formula & symmetry & system & method & result \\
\hline
Fe$_{2}$Mn$_{3}$Pt intermetallic & P$\bar{3}$m1 & under biaxial strain of -3.6% in the (0001) plane, other dimensions fixed & PET-OMat-S (machine-learned potential) & energy difference ΔE with respect to the unstrained lattice 53.18 meV per atom; direction-averaged in-plane stress σ$_{ip}$ (positive for tension) -19.44 GPa \\
Cr5Ni3 & Cmmm & - & mTASK & calculated electronic band gap 0.00 eV \\
ordered Sn$_{0.5}$Ge$_{0.5}$S$_{2}$ & - & nanosheet, constrained to the SnGeSe$_{4}$ lattice & HSE06 & EA 5.61 eV \\
NbFe$_{4}$Rh intermetallic & F$\bar{4}$3m & moments aligned in the same direction & PBEsol+SOC & net magnetization 1.04 μ_B/atom \\